SiOCH, modeled as methylated amorphous SiO2 with 2.8 Si-CH3 and 1.4 OH per nm², bis(cyclopentadienyl)ruthenium adsorbed, 1.45 nm² cell by transition-state theory on r2SCAN+rVV10 (remark: not checked against measurements; one patch of a glass that a learned potential made; the slab may have a lower form) -> activation energy for molecular desorption from the Arrhenius equation at 250 °C 0.64 eV, base-10 logarithm of the Arrhenius A factor for non-dissociative desorption in s⁻¹ at 250 °C 16.5, base-10 logarithm of the rate constant for desorption of the intact molecule in s⁻¹ at 150 °C 8.8, base-10 logarithm of the rate constant for desorption of the intact molecule in s⁻¹ at 250 °C 10.3, base-10 logarithm of the rate constant for desorption of the intact molecule in s⁻¹ at 350 °C 11.3, base-10 logarithm of the rate constant for desorption of the intact molecule in s⁻¹ at 450 °C 12.0